Q: What does r²SCAN give for substitutional Ti on the Ga site at the As core of the Lomer edge dislocation in GaAs in F4̄3m (Burgers vector 1/2⟨110⟩, line along ⟨110⟩, glide plane (001), core structure: 5/7 ring, one defect per 16.0 Å of line) (remark: the crystal between the cell's cores is strongly sheared)?
A: The distance from Ti to its nearest atom (in the bulk, charge 0) is 2.51 Å, the Löwdin charge of Ti (in the bulk, charge 0) is 0.92 e, the Hirshfeld moment of Ti (in the bulk, charge 0) is 0.88 μB and the relaxation volume (in the bulk, charge 0) is 5.9 Å³.